DFT results

According to DFT (r2SCAN), a Zn atom (bonded to 4 O at 1.91 to 2.10 Å) in amorphous Ga-Zn oxide (Ga:Zn = 1:2) (defect-free, quenched sample 4) (remark: such values missed their lab check; a learned potential made the glass) has a ⁶⁷Zn NMR quadrupolar coupling parameter C_Q of 34.1 MHz and an EFG tensor asymmetry of 0.41.
At the DFT (r2SCAN) level, a Zn atom (bonded to 4 O; 3.60 Å from the defect) at an O vacancy holding one H (charge -1; as H on metal; the missing O was bonded to 4 Zn; nearest metals Zn at 1.6 Å, Zn at 1.7 Å, Zn at 1.7 Å, Zn at 2.2 Å and Zn at 3.5 Å) in amorphous gallium-zinc oxide (1:5 Ga:Zn) (remark: such values missed their lab check; a learned potential made the glass; metals trap two of the electrons, and in HSE06 such forms are almost never as stable as charge +1) shows a ⁶⁷Zn NMR quadrupolar coupling parameter C_Q of -13.9 MHz and an EFG tensor asymmetry of 0.82.